Simulation summary

When BF3 on Mo(321) is calculated with RPBE//rev-vdW-DF2 (remark: the same calculation in rev-vdW-DF2 missed its lab check), the adsorption energy (negative if bound) is -0.16 eV and the formation energy (against HF(g), BH3(g) and H2(g)) is -3.95 eV. When POCl3 adsorbed on the hydroxylated α-Al2O3 (0001) surface (15.3 bridging OH nm⁻²) (adsorbed without dissociation, 0.73/nm²) is calculated with RPBE-D3//r²SCAN+rVV10 (remark: not checked against measurements), the adsorption energy (negative if bound) is -0.56 eV. When Ir(MeCp)(cod) adsorbed on Ir(111) (cod: 1,5-cyclooctadiene) is calculated with optB88-vdW//rev-vdW-DF2 (remark: the same calculation in rev-vdW-DF2 missed its lab check), the adsorption energy (negative if bound) is -1.37 eV and the formation energy (against Ir(s), CH4(g) and H2(g)) is 13.41 eV. We ran HSE06-D3//r²SCAN+rVV10 on HCl adsorbed on clean Ge(100)-(2×2), primitive cell, buckled dimers (adsorbed without dissociation, 0.78/nm²) (remark: the same calculation in r2SCAN+rVV10 missed its lab check; at best metastable, as a reacted form is lower in r2SCAN+rVV10) and found that its adsorption energy (negative if bound) is -0.39 eV. We ran r²SCAN+rVV10//rev-vdW-DF2 on Al(CH3)3 on Rh(111) (remark: the same calculation in rev-vdW-DF2 missed its lab check; the slab's lower magnetic state isn't used) and found that its adsorption energy (negative if bound) is -2.65 eV and its formation energy (against Al(s), CH4(g) and H2(g)) is -0.47 eV. We ran rev-vdW-DF2//r²SCAN+rVV10 on (1,5-cyclooctadiene)(ethylcyclopentadienyl)iridium adsorbed on α-cristobalite SiO2(101) with 4.9 single silanols per nm² (adsorbed without dissociation, 0.61/nm²) (remark: the same calculation in r2SCAN+rVV10 missed its lab check) and found that its adsorption energy (negative if bound) is -0.90 eV. We ran optB88-vdW//rev-vdW-DF2 on HI adsorbed on Ru(0001) with an I precoverage of 5.9 nm⁻² (supercell area of 1.02 nm²) (remark: the same calculation in rev-vdW-DF2 missed its lab check on clean surfaces) and found that its adsorption energy (negative if bound) is -0.74 eV. When WCl6 adsorbed on bare monoclinic ZrO2(-111) (coverage 0.75 per nm², intact) is calculated with rev-vdW-DF2//r²SCAN+rVV10 (remark: not checked against measurements; at best metastable, as a reacted form is lower in r2SCAN+rVV10; a bond of the surface opens), the adsorption energy (negative if bound) is -1.36 eV. When CoCp2 adsorbed on Al/Co-terminated CoAl(110) is calculated with rev-vdW-DF2 (remark: this method missed its lab check; the program warned about an electronic state), the adsorption energy (negative if bound) is -1.36 eV and the formation energy (against Co(s), CH4(g) and H2(g)) is 11.03 eV. We ran rev-vdW-DF2//r²SCAN+rVV10 on tricarbonyl(2,3-dimethylbutadiene)ruthenium adsorbed on β-Si3N4(0001) with 6.0 NH2 and 6.0 NH per nm² (adsorbed without dissociation, 0.67/nm²) (remark: not checked against measurements) and found that its adsorption energy (negative if bound) is -0.50 eV. When ZnEt2 adsorbed on fluorinated monoclinic HfO2(-111), with 18.3 F per nm² (coverage 0.76 per nm², intact) is calculated with rev-vdW-DF2//r²SCAN+rVV10 (remark: not checked against measurements; the surface is metastable, as it has a lower form; a bond of the surface opens), the adsorption energy (negative if bound) is -0.43 eV. When SiH2Cl2/diamond(100)-(2×1) with one H on every dimer atom (adsorbed without dissociation, 0.99/nm²) is calculated with HSE06-D3//r²SCAN+rVV10 (remark: not checked against measurements), the adsorption energy (negative if bound) is -0.36 eV. We ran optB88-vdW//rev-vdW-DF2 on the HI adsorbate on an ε-TaN(10-11) slab with N termination (remark: the same calculation in rev-vdW-DF2 missed its lab check; some starts fell apart, so it may be short-lived) and found that its adsorption energy (negative if bound) is -1.15 eV. When CO2 on AlN(0001) with the top Al atoms 75% NH2- and 25% NH3-covered (adsorbed without dissociation, 1.00/nm²) is calculated with rev-vdW-DF2//r²SCAN+rVV10 (remark: not checked against measurements; the slab has an unscreened polarization field; at best metastable, as a reacted form is lower in r2SCAN+rVV10), the adsorption energy (negative if bound) is -0.19 eV. We ran rev-vdW-DF2//r²SCAN+rVV10 on iPrOH adsorbed on Si(100)-(2×1), with one OH and one H on each dimer, and every OH on the same side of the row (adsorbed without dissociation, 0.85/nm²) (remark: not checked against measurements) and found that its adsorption energy (negative if bound) is -0.83 eV. We ran RPBE-D3//r²SCAN+rVV10 on MeOH adsorbed on bare α-MoO3(010) (coverage 0.77 per nm², intact) and found that its adsorption energy (negative if bound) is -0.27 eV.